DFT results

Compound, Case, Method, Remark, Mo 3d5/2 core-electron binding energy (CEBE) from EF on a scale anchored to one measured line [eV], Molybdenum 3d5/2 core-electron binding energy shift (ΔCEBE) from the same level in the substrate [eV], "Mo 3d5/2 CLS in the initial-state approximation, relative to the substrate peak [eV]", Screening component of the substrate-referenced molybdenum 3d5/2 binding-energy shift [eV]
clean Mo(110) surface, "surface Mo atom (bonded to 10 Mo, and to Cl and Ti of the adsorbate; 0.1 Å below the adsorbate-free surface's top heavy atom; one of 2 alike) beside intact adsorbed TiCl4, 0.89 nm⁻² coverage", r2SCAN ΔSCF on r2SCAN+rVV10 geometries, "its lab check passed, but had no case like this; partly dissociated, with a bond stretched by over 18%; at best metastable, as a reacted form is lower", 227.53, -0.37, -0.33, -0.04